DFT results

At the r2SCAN level, W3Mo3Cr2N8 (No. 156) shows an a-axis length of 2.817 Å and a cell parameter along the c axis of 22.31 Å.
According to r2SCAN, Zr4AsN2S (No. 187) has an a-axis length of 3.428 Å and a cell parameter along the c axis of 12.11 Å.
According to r2SCAN, Y3PTe2 (No. 164) has an a-axis length of 4.189 Å, a cell parameter along the c axis of 10.70 Å, a density ρ of 5.649 g/cc, an average nearest-neighbor distance of 2.937 Å and a shortest interatomic distance d_min of 2.809 Å.
At the r2SCAN level, a Zr(Sr) center in Sr2HfAlO6 (No. 225) (1/8 substitution) shows an a-axis length of 7.884 Å and a change in average atomic volume of -0.809 %.
At the r2SCAN level, a P(S) center in Cu2ZnAsS4 (No. 121) (1/16 substitution) shows an a-axis length of 5.355 Å, a cell parameter along the c axis of 10.69 Å, a ⟨d⟩ from the doped site to its 4 NNs of 2.264 Å and a change in average atomic volume of -0.700 %.
At the r2SCAN level, Nb3Ga2C (No. 213) shows an a-axis length of 7.058 Å, a density ρ of 8.128 g/cc, an average nearest-neighbor distance of 2.344 Å and a shortest interatomic distance d_min of 2.208 Å.
At the r2SCAN level, Pd4NiAlP (No. 123) shows an a-axis length of 3.882 Å and a cell parameter along the c axis of 6.519 Å.
According to rVV10, tellurium(IV) bromide (TeBr4) (No. 2) has an a-axis length of 6.855 Å, a lattice constant b of 7.338 Å and a cell parameter along the c axis of 7.339 Å.
According to r2SCAN, a Zn(Mn) center in TiMnRuAl (No. 216) (1/8 substitution) (remark: doubtful) has an a-axis length of 6.100 Å, a ⟨d⟩ from the doped site to its 8 NNs of 2.632 Å and a change in average atomic volume of -0.362 %.
At the r2SCAN level, a Cu(Pd) center in Sc2Pd2Ge (No. 15) (1/12 substitution) shows an a-axis length of 9.112 Å, a lattice constant b of 5.823 Å, a cell parameter along the c axis of 7.062 Å, a ⟨d⟩ from the doped site to its 11 NNs of 2.824 Å and a change in average atomic volume of -0.518 %.
According to r2SCAN, AgCuF6 (No. 148) has an a-axis length of 5.026 Å, a cell parameter along the c axis of 13.68 Å, a density ρ of 4.749 g/cc, an average nearest-neighbor distance of 1.899 Å and a shortest interatomic distance d_min of 1.877 Å.
At the r2SCAN level, Zn substituting for Ni in ScTiIrNi (F-43m) (1 in 8) shows an a-axis length of 6.252 Å, a ⟨d⟩ from the doped site to its 8 NNs of 2.750 Å and a change in average atomic volume of 0.833 %.
At the r2SCAN level, CaIr2Si (No. 141) shows an a-axis length of 4.157 Å and a cell parameter along the c axis of 33.40 Å.
At the r2SCAN level, W6PtNi (No. 123) shows an a-axis length of 3.934 Å and a cell parameter along the c axis of 7.796 Å.
At the r2SCAN level, an O(N) center (site 5 of 5) in Hf6Zr2CN7 (No. 47) (1/14 substitution) shows an a-axis length of 4.556 Å, a lattice constant b of 4.561 Å, a cell parameter along the c axis of 9.122 Å, a ⟨d⟩ from the doped site to its 6 NNs of 2.371 Å and a change in average atomic volume of 0.188 %.
According to r2SCAN, a Pb(Al) center in MoSi2-type Au2Al (No. 139) (1/9 substitution) has an a-axis length of 3.429 Å, a cell parameter along the c axis of 8.695 Å, a ⟨d⟩ from the doped site to its 14 NNs of 3.075 Å and a change in average atomic volume of 4.033 %.
According to r2SCAN, a W(V) center in VCo3 (No. 221) (1/8 substitution) has an a-axis length of 3.487 Å, a ⟨d⟩ from the doped site to its 12 NNs of 2.490 Å and a change in average atomic volume of 0.966 %.
According to HSE06, In substituting for Si in Lu2Si2O7 (C2/m) (1 in 8) has an a-axis length of 6.740 Å, a lattice constant b of 8.999 Å, a cell parameter along the c axis of 4.829 Å, a ⟨d⟩ from the doped site to its 4 NNs of 2.001 Å and a change in average atomic volume of 3.076 %.
At the r2SCAN level, palladium monotelluride (PdTe) (No. 160) shows an a-axis length of 11.19 Å and a cell parameter along the c axis of 3.770 Å.
According to r2SCAN+D3(BJ), a N(O) center (site 4 of 4) in squaric acid (C2HO2) (1/16 substitution) has an a-axis length of 6.107 Å, a lattice constant b of 5.123 Å, a cell parameter along the c axis of 6.107 Å, an average distance from the impurity site to its closest neighbour of 1.078 Å and a change in average atomic volume of 1.269 %.
At the r2SCAN level, Ta3NbV2C6 (P4mm) shows an a-axis length of 3.105 Å and a cell parameter along the c axis of 13.10 Å.
At the r2SCAN level, an As(S) center (next to 1 Ga and 2 In) in InGaS2Se (No. 8) (1/12 substitution) shows an a-axis length of 13.11 Å, a lattice constant b of 3.787 Å, a cell parameter along the c axis of 5.658 Å, a ⟨d⟩ from the doped site to its 3 NNs of 2.501 Å and a change in average atomic volume of 0.600 %.
At the r2SCAN level, a Se(N) center (site 2 of 8) in HfW3Mo4N8 (No. 6) (1/16 substitution) shows an a-axis length of 5.080 Å, a lattice constant b of 2.954 Å, a cell parameter along the c axis of 11.46 Å, a ⟨d⟩ from the doped site to its 6 NNs of 2.444 Å and a change in average atomic volume of 4.453 %.
According to r2SCAN, AuCoO2 (No. 166) has an a-axis length of 2.883 Å, a cell parameter along the c axis of 18.25 Å, a density ρ of 10.91 g/cc, an average nearest-neighbor distance of 1.960 Å and a shortest interatomic distance d_min of 1.915 Å.